Simulation summary

We ran DFT-PBEsol on the (100) surface of CaRu2GeAs in I4mm (6.3 Å film) and found that its surface formation energy is 1.8 J m-2.